formula  case  theory  remark  result
the reactant complex of the gas-phase reaction MoCl5 + cyclo[OSiH2OSiH2] → Mo(OSiH2OSiH2Cl)Cl4  doublet; second reactant: a molecular model of a siloxane ring of two Si; surface modeled: silica  ωB97X-D3(BJ)  -  Si-Cl distance (bond that the reaction forms) 3.08 Å; Si-Cl Mayer bond order (bond that the reaction forms) 0.08
(101) surface of α-cristobalite SiO2 with NH2 at a coverage of 4.9 nm⁻²  surface N atom (bonded to H and Si, and to Hf of the adsorbate; 0.4 Å below the adsorbate-free surface's top heavy atom) beside the adsorbed product of the step N-H* + HfCl4 → N-HfCl3* + HCl, coverage 0.61 per nm²  HSE06 ΔSCF on r2SCAN+rVV10 geometries  its lab check passed, but had no case like this; one of several forms of this termination; the surface is metastable, as it has a lower form; the product may have lower forms  core-level N 1s binding energy (from the vacuum level of the adsorbate-free surface, calibrated to one measured line) 401.47 eV